Computed values

Within r2SCAN meta-GGA, N-melilite (Y2Si3O3N4) is found to have an rms vibrational amplitude of yttrium in the c direction at 298 K of 0.066 Å, an Y RMS displacement ⊥ c at 298 K of 0.070 Å, an rms vibrational amplitude of silicon in the c direction at 298 K of 0.056 Å, a Si RMS displacement ⊥ c at 298 K of 0.056 Å, an rms vibrational amplitude of oxygen in the c direction at 298 K of 0.062 Å and an O RMS displacement ⊥ c at 298 K of 0.082 Å. La2NSeF (C2/m) was studied in r2SCAN meta-GGA, where its rms displacement u_rms of Se along [100] at T = 298 K equals 0.144 Å, its r.m.s. amplitude of vibration of selenium parallel to the b axis at 298 K equals 0.091 Å, its rms vibrational amplitude of selenium in the c direction at 298 K equals 0.117 Å, its rms displacement u_rms of F along [100] at T = 298 K equals 0.096 Å, its r.m.s. amplitude of vibration of fluorine parallel to the b axis at 298 K equals 0.092 Å and its rms vibrational amplitude of fluorine in the c direction at 298 K equals 0.107 Å. Within r2SCAN meta-GGA, Sc3Co2Si3 (Cmcm) is found to have an rms displacement u_rms of Sc along [100] at T = 298 K of 0.079 Å, a r.m.s. amplitude of vibration of scandium parallel to the b axis at 298 K of 0.075 Å, an rms vibrational amplitude of scandium in the c direction at 298 K of 0.067 Å, an rms displacement u_rms of Co along [100] at T = 298 K of 0.065 Å, a r.m.s. amplitude of vibration of cobalt parallel to the b axis at 298 K of 0.071 Å and an rms vibrational amplitude of cobalt in the c direction at 298 K of 0.074 Å. Within r2SCAN meta-GGA, monoclinic Cu2SiS3 is found to have an rms displacement u_rms of S along [100] at T = 298 K of 0.089 Å, a r.m.s. amplitude of vibration of sulfur parallel to the b axis at 298 K of 0.088 Å and an rms vibrational amplitude of sulfur in the c direction at 298 K of 0.089 Å. Within r2SCAN meta-GGA, KNaNdTaO5 (P4/nmm) is found to have an rms vibrational amplitude of potassium in the c direction at 298 K of 0.208 Å, a K RMS displacement ⊥ c at 298 K of 0.127 Å, an rms vibrational amplitude of sodium in the c direction at 298 K of 0.093 Å, a Na RMS displacement ⊥ c at 298 K of 0.094 Å, an rms vibrational amplitude of neodymium in the c direction at 298 K of 0.084 Å and a Nd RMS displacement ⊥ c at 298 K of 0.069 Å. Y5Co2O12 (yttrium cobalt oxide) (P1) was studied in r2SCAN+U, where its rms displacement u_rms of O along [100] at T = 298 K equals 0.070 Å, its r.m.s. amplitude of vibration of oxygen parallel to the b axis at 298 K equals 0.071 Å and its rms vibrational amplitude of oxygen in the c direction at 298 K equals 0.075 Å. Within r2SCAN meta-GGA, CaPdP2O7 (Imma) is found to have an rms displacement u_rms of P along [100] at T = 298 K of 0.085 Å, a r.m.s. amplitude of vibration of phosphorus parallel to the b axis at 298 K of 0.080 Å, an rms vibrational amplitude of phosphorus in the c direction at 298 K of 0.073 Å, an rms displacement u_rms of O along [100] at T = 298 K of 0.109 Å, a r.m.s. amplitude of vibration of oxygen parallel to the b axis at 298 K of 0.096 Å and an rms vibrational amplitude of oxygen in the c direction at 298 K of 0.094 Å. Within r2SCAN meta-GGA, intermetallic TbMgNi (Cmcm) is found to have an rms displacement u_rms of Tb along [100] at T = 298 K of 0.090 Å, a r.m.s. amplitude of vibration of terbium parallel to the b axis at 298 K of 0.097 Å, an rms vibrational amplitude of terbium in the c direction at 298 K of 0.094 Å, an rms displacement u_rms of Mg along [100] at T = 298 K of 0.132 Å, a r.m.s. amplitude of vibration of magnesium parallel to the b axis at 298 K of 0.105 Å and an rms vibrational amplitude of magnesium in the c direction at 298 K of 0.127 Å. Within r2SCAN meta-GGA, NASICON-type TlTi2(PO4)3 is found to have an rms vibrational amplitude of thallium in the c direction at 298 K of 0.096 Å, a Tl RMS displacement ⊥ c at 298 K of 0.186 Å, an rms vibrational amplitude of titanium in the c direction at 298 K of 0.061 Å, a Ti RMS displacement ⊥ c at 298 K of 0.068 Å, an rms vibrational amplitude of phosphorus in the c direction at 298 K of 0.064 Å and a P RMS displacement ⊥ c at 298 K of 0.067 Å. TbB3O6 (Pbcn) was studied in r2SCAN meta-GGA, where its rms displacement u_rms of O along [100] at T = 298 K equals 0.082 Å, its r.m.s. amplitude of vibration of oxygen parallel to the b axis at 298 K equals 0.088 Å and its rms vibrational amplitude of oxygen in the c direction at 298 K equals 0.075 Å. TlHP2O7 (P2_1/c) was studied in r2SCAN meta-GGA, where its rms displacement u_rms of P along [100] at T = 298 K equals 0.097 Å, its r.m.s. amplitude of vibration of phosphorus parallel to the b axis at 298 K equals 0.091 Å, its rms vibrational amplitude of phosphorus in the c direction at 298 K equals 0.108 Å, its rms displacement u_rms of O along [100] at T = 298 K equals 0.145 Å, its r.m.s. amplitude of vibration of oxygen parallel to the b axis at 298 K equals 0.134 Å and its rms vibrational amplitude of oxygen in the c direction at 298 K equals 0.144 Å. Gd7CoI12 (P1) was studied in r2SCAN+rVV10, where its rms displacement u_rms of I along [100] at T = 298 K equals 0.134 Å, its r.m.s. amplitude of vibration of iodine parallel to the b axis at 298 K equals 0.135 Å and its rms vibrational amplitude of iodine in the c direction at 298 K equals 0.135 Å. ordered MnSe1.5S0.5 (Pm) was studied in r2SCAN+rVV10, where its rms displacement u_rms of Mn along [100] at T = 298 K equals 0.085 Å, its r.m.s. amplitude of vibration of manganese parallel to the b axis at 298 K equals 0.083 Å, its rms vibrational amplitude of manganese in the c direction at 298 K equals 0.111 Å, its rms displacement u_rms of Se along [100] at T = 298 K equals 0.093 Å, its r.m.s. amplitude of vibration of selenium parallel to the b axis at 298 K equals 0.090 Å and its rms vibrational amplitude of selenium in the c direction at 298 K equals 0.107 Å. BaLa(BO3)2 (C2/c) was studied in r2SCAN meta-GGA, where its rms displacement u_rms of Ba along [100] at T = 298 K equals 0.109 Å, its r.m.s. amplitude of vibration of barium parallel to the b axis at 298 K equals 0.106 Å, its rms vibrational amplitude of barium in the c direction at 298 K equals 0.135 Å, its rms displacement u_rms of La along [100] at T = 298 K equals 0.124 Å, its r.m.s. amplitude of vibration of lanthanum parallel to the b axis at 298 K equals 0.097 Å and its rms vibrational amplitude of lanthanum in the c direction at 298 K equals 0.091 Å. Within r2SCAN meta-GGA, Nb5Si3 (I4/mcm) is found to have an rms vibrational amplitude of niobium in the c direction at 298 K of 0.060 Å, a Nb RMS displacement ⊥ c at 298 K of 0.056 Å, an rms vibrational amplitude of silicon in the c direction at 298 K of 0.077 Å and a Si RMS displacement ⊥ c at 298 K of 0.061 Å. monoclinic CeNbO4 was studied in r2SCAN+U, where its rms displacement u_rms of O along [100] at T = 298 K equals 0.098 Å, its r.m.s. amplitude of vibration of oxygen parallel to the b axis at 298 K equals 0.096 Å and its rms vibrational amplitude of oxygen in the c direction at 298 K equals 0.094 Å. AgIn3As2Se2 (P-4m2) was studied in r2SCAN+rVV10, where its rms vibrational amplitude of selenium in the c direction at 298 K equals 0.122 Å and its Se RMS displacement ⊥ c at 298 K equals 0.146 Å. Within r2SCAN+U, CoB2O4 (C2/c) is found to have an rms displacement u_rms of O along [100] at T = 298 K of 0.064 Å, a r.m.s. amplitude of vibration of oxygen parallel to the b axis at 298 K of 0.063 Å and an rms vibrational amplitude of oxygen in the c direction at 298 K of 0.059 Å. Within r2SCAN meta-GGA, Ba2YCu5S6 (barium yttrium copper sulfide) (C2/m) is found to have an rms displacement u_rms of Ba along [100] at T = 298 K of 0.102 Å, a r.m.s. amplitude of vibration of barium parallel to the b axis at 298 K of 0.086 Å, an rms vibrational amplitude of barium in the c direction at 298 K of 0.111 Å, an rms displacement u_rms of Y along [100] at T = 298 K of 0.088 Å, a r.m.s. amplitude of vibration of yttrium parallel to the b axis at 298 K of 0.079 Å and an rms vibrational amplitude of yttrium in the c direction at 298 K of 0.084 Å. Sr2Cu3O4Cl2 (I4/mmm) was studied in r2SCAN meta-GGA, where its rms vibrational amplitude of strontium in the c direction at 298 K equals 0.104 Å, its Sr RMS displacement ⊥ c at 298 K equals 0.093 Å, its rms vibrational amplitude of copper in the c direction at 298 K equals 0.130 Å, its Cu RMS displacement ⊥ c at 298 K equals 0.064 Å, its rms vibrational amplitude of oxygen in the c direction at 298 K equals 0.147 Å and its O RMS displacement ⊥ c at 298 K equals 0.074 Å. Gd2HfO5 (gadolinium hafnium oxide) (C2/c) was studied in r2SCAN meta-GGA, where its rms displacement u_rms of Gd along [100] at T = 298 K equals 0.068 Å, its r.m.s. amplitude of vibration of gadolinium parallel to the b axis at 298 K equals 0.081 Å, its rms vibrational amplitude of gadolinium in the c direction at 298 K equals 0.077 Å, its rms displacement u_rms of Hf along [100] at T = 298 K equals 0.067 Å, its r.m.s. amplitude of vibration of hafnium parallel to the b axis at 298 K equals 0.061 Å and its rms vibrational amplitude of hafnium in the c direction at 298 K equals 0.069 Å. Within r2SCAN meta-GGA, C40 TiSi2 (P6_222) is found to have an rms vibrational amplitude of titanium in the c direction at 298 K of 0.054 Å, a Ti RMS displacement ⊥ c at 298 K of 0.056 Å, an rms vibrational amplitude of silicon in the c direction at 298 K of 0.066 Å and a Si RMS displacement ⊥ c at 298 K of 0.073 Å. Ca2CoF6 (calcium cobalt fluoride) (P2_1/c) was studied in r2SCAN+U, where its rms displacement u_rms of F along [100] at T = 298 K equals 0.114 Å, its r.m.s. amplitude of vibration of fluorine parallel to the b axis at 298 K equals 0.111 Å and its rms vibrational amplitude of fluorine in the c direction at 298 K equals 0.117 Å. Within r2SCAN meta-GGA, chalcopyrite ZnSiAs2 (I-42d) is found to have an rms vibrational amplitude of zinc in the c direction at 298 K of 0.103 Å, a Zn RMS displacement ⊥ c at 298 K of 0.101 Å, an rms vibrational amplitude of silicon in the c direction at 298 K of 0.081 Å, a Si RMS displacement ⊥ c at 298 K of 0.083 Å, an rms vibrational amplitude of arsenic in the c direction at 298 K of 0.084 Å and an As RMS displacement ⊥ c at 298 K of 0.083 Å.